Simulation summary

## Ag2Ni2Si2O7 [#40]
PBE+U results
volume per atom: 13.1 A^3/atom

## ordered PdGe0.25Si0.75 [#26]
SevenNet-0 (machine-learned potential) results
remark: doubtful: it relaxed to a cell whose proportions differ from the given one's by over 8%
volume per atom: 15.3 A^3/atom

## ordered Ca0.5Sr0.5F2 [#129]
PET-MAD-S 1.6+D3(BJ) (machine-learned potential) results
volume per atom: 15.2 A^3/atom

## FeCoPd [Pmm2]
DFT (PBE) results
volume per atom: 12.9 A^3/atom

## Zr3Co8Al [#160]
CHGNet 0.3.0 (machine-learned potential) results
volume per atom: 13.4 A^3/atom

## Li2SrGa2 [#139]
SCAN results
volume per atom: 22.0 A^3/atom

## Pb3Si3N8 [#6]
DFT (PBEsol) results
volume per atom: 13.9 A^3/atom

## ordered Ge0.5Si0.5O2 [#65], (001) plane strained biaxially by +1.5%
rigid-ion Morse (force field) results
volume per atom: 9.0 A^3/atom